When In₃NAs₂ in #156 (under 4 GPa pressure) is calculated with MACE-MPA-0 (machine-learned potential), the average volume per atom is 23.3 Å3/atom.

We ran WC on HfTi₂Cu in #123 and found that its formation energy from the elements is -0.04 eV/atom.